formula & case & method & remark & result \\
\hline
amorphous InGaZnO4 & O atom (neighbours Zn at 1.85 Å (which has 3 O), Zn at 1.97 Å (5 O), In at 2.09 Å (5 O); 2.97 Å from the defect) at an O vacancy (charge +2; the missing O was bonded to 2 In, 1 Ga and 1 Zn; nearest metals Zn at 2.5 Å, In at 2.5 Å, Ga at 2.7 Å, In at 2.8 Å and Zn at 3.1 Å) & r²SCAN with a full core hole & such values missed their lab check; a learned potential made the glass & O K-edge onset energy relative to that of the same atom in the defect-free cell -0.08 eV; O K-edge NEXAFS centroid shift referenced to the same atom without the defect 0.06 eV \\
α-cristobalite SiO₂(101) with single silanols (one OH per surface Si) at 4.9 per nm² & reaction O-AlMe(OiPr)* + NH3 → O-Al(NH2)(OiPr)* + CH4 (co-reactant's ligand exchange; following O-H* + AlMe2(OiPr) → O-AlMe(OiPr)* + CH4; the grafted Al is bonded to one O and one OH of the surface), 1.63 nm² cell & transition-state theory on r²SCAN+rVV10 & this method missed its lab check on barriers & log10 of the number of barrier crossings per second per free site from the gas at 1 Torr, 100 °C -6.8; log10 of the number of barrier crossings per second per free site from the gas at 1 Torr, 200 °C -4.8; log10 of the number of barrier crossings per second per free site from the gas at 1 Torr, 300 °C -3.5; log10 of the number of barrier crossings per second per free site from the gas at 1 Torr, 400 °C -2.6; log10 k_ads→TS (k in s⁻¹) at 100 °C -6.6; log10 k_ads→TS (k in s⁻¹) at 200 °C -2.5 \\